Computed values

According to one-shot HSE06 on r2SCAN+rVV10 orbitals and geometries, a free-standing (110)-oriented anatase TiO2 film (I41/amd, 12 cation layers thick) (H2O adsorbed on both faces, 3 per 25 Å² on each) (remark: the same calculation in r2SCAN+rVV10 missed its lab check) has a surface energy per unit area (mean of both faces, relative to the crystal and free H2O at 0 K) of -0.54 J m⁻² and an average adsorption energy E_ads per H2O molecule, referenced to the clean slab (negative if favourable) of -0.928 eV.
At the r2SCAN with half a core hole level, an O atom (neighbours Zn at 1.96 Å (which has 5 O), Zn at 1.99 Å (4 O), Zn at 2.00 Å (4 O), In at 2.21 Å (6 O)) in amorphous InGaZnO4 (cooled at 3 K/ps) (defect-free, quenched sample 6, 1 eV broadening, energy scale calibrated to ZnO's measured peak) (remark: not checked against measurements; a learned potential made the glass) shows an oxygen K-edge photoabsorption cross section at peak 1 of 3 of 1.01 Mb, an oxygen K-edge photoabsorption cross section at peak 2 of 3 of 0.90 Mb and a maximum cross-section of the 3rd of 3 peaks in the O K-edge absorption spectrum of 0.93 Mb.
According to DD-RSH-CAM, Cd-site Bi (Bi_Cd) in wurtzite CdS (remark: spin-orbit coupling matters here, and is left out) has a (+/0) donor level above the valence band of 2.69 eV and a (+/0) donor level below the conduction band of 0.12 eV.
At the harmonic transition-state theory on RPBE//rev-vdW-DF2 level, the reaction Si3H8* → SiH3SiH2* + SiH3* on Si-terminated IrSi(011) (axes b < a < c) precovered with 2.5 CH2CHCH2 per nm² (simulation cell of 1.57 nm² in the surface plane) (remark: the layer rearranges into a higher form than its reference, and a lower one may exist; the path may rise further; only an estimate, as no saddle converged; further bonds break past the saddle) shows a log10 of the backward rate constant in site⁻¹ s⁻¹ at 300 °C and unit coverages of -16.7 and a log10 of the reactive sticking probability at 300 °C, assuming no blocking by the layer of -24.2.
At the r2SCAN ΔSCF level, Be on Si's site next to Cl on C's site in 4H-SiC (P63mc) (4H polytype, charge -1, on the Si site with 4 C at 1.88 to 1.89 Å and the C site with 4 Si at 1.88 to 1.90 Å, atom: Si with 3 C at 1.85 Å and 3 Si at 2.47 to 2.49 Å, 2.6 Å from the defect) (remark: such values missed their lab check; the frozen core may make Si's shifts 10 to 20% too large) shows a ΔEB(Si 2p) relative to the same site in the perfect lattice of -1.46 eV, a Si 2p binding energy minus its site-averaged value in the defect-free lattice of -1.48 eV, a Si 2p initial-state CLS vs. the equivalent site in defect-free bulk of -1.00 eV and a final-state contribution to the Si 2p core-level shift relative to the same site in the perfect crystal of -0.46 eV.
According to BEEF-vdW on rescaled rev-vdW-DF2 geometries, H_Mo in MoSi2(110) (tetragonal, Mo/Si termination, site depth 4.6 Å) (H relaxed to one side of the vacancy, including the energy of vacancy formation) (remark: the same calculation in rev-vdW-DF2 missed its lab check on pure metals) has an E_f(H_Mo) with μ_H = ½ E(H2, g) and μ_Mo from bulk Mo of 4.54 eV.
According to r2SCAN ΔSCF on r2SCAN+rVV10 geometries, a C atom (bonded to 3 H and Si; one of 3 alike) of intact adsorbed SiMe3(OH) on bare CoSi2(111), ending in a Si-Co-Si trilayer (coverage 0.91 per nm²) (remark: not checked against measurements; the hole is probably overscreened in this small cell) has a core-level C 1s binding-energy shift (relative to C bonded to 3 H and Si in gaseous SiMe3(OH), after adding the adsorbate-free surface's work function) of 0.00 eV.
According to r2SCAN+rVV10, the reaction Si-Si + NH3 → Si-NH2 + H-Si of one molecule with one Si-Si bond in Si-rich a-SiN:H with 13 at.% H (Si52N56H16 model) (typical 2.34 Å Si–Si bond, attacked Si bonded to 3 N and 1 Si, leaving Si to 2 N and 2 Si at angles 98°, 118°, 121° to the bond, transition state) (remark: the glass is a bond-switching model; other bonds change too; leaves out any barrier to the bond's final parting) has a partial charge of the attacked silicon from Bader analysis of 2.88 e, a Bader charge q(Si) of the leaving atom of 1.54 e, a net Bader charge on the reacting molecule's N of -1.51 e and a Bader charge q(H) of the transferred atom of -0.30 e.
At the binary-encounter-Bethe (BEB) theory on G0W0 levels//ωB97X-D3(BJ) level, gaseous GaMe3(CO) (name: carbonyltrimethylgallium) (remark: not checked against measurements) shows a total electron ionization cross section at 70 eV of 16.0 Å², a total electron ionization cross section at 100 eV of 15.7 Å², a total electron ionization cross section at 200 eV of 12.7 Å², a total electron ionization cross section at 500 eV of 7.75 Å² and a total electron ionization cross section at 1000 eV of 4.82 Å².
According to B2GP-PLYP-D3(BJ)//ωB97X-D3(BJ), the gas-phase dissociation MnCp(CO)2(NH3) → Mn(CO)2(NH3) + Cp (remark: not checked against measurements; the double hybrid and the other functionals disagree) has an energy required to break the bond at T = 0 K of 5.42 eV.
According to HSE06, the Li–vacancy complex (Li_Al–V_N) in wurtzite AlN (charge +2, spin 1/2, about Cs symmetry, nucleus: Al with 4 N at 1.89 to 1.90 Å, 2.87 Å from the atom with the most spin) has a ²⁷Al quadrupolar coupling constant of 1.26 MHz, an asymmetry parameter of the electric-field-gradient (EFG) tensor of 0.79, a net unpaired spin inside the atomic Voronoi polyhedron of -0.004 electrons, a local s-channel spin population (PAW-sphere projection) of 0.001 electrons, a l = 1 component of the spin population in the atom's PAW sphere of -0.002 electrons and an atomic d spin population ρd (PAW sphere) of -0.001 electrons.
At the HSE06 ΔSCF on r2SCAN geometries level, the C–Ti complex (C_O–Ti_Hf) in HfO4Zr (Pc) (polar orthorhombic phase, Hf and Zr in alternate (001) planes, charge -2, on the O site with 2 Hf at 2.12 to 2.24 Å and 2 Zr at 2.15 to 2.26 Å, atom: C with 1 Ti at 1.88 Å, 2 Zr at 2.16 to 2.21 Å and 1 Hf at 2.21 Å, part of the defect) (remark: such values missed their lab check) shows a C 1s XPS chemical shift vs. C on the O site (q = -2) of 0.56 eV.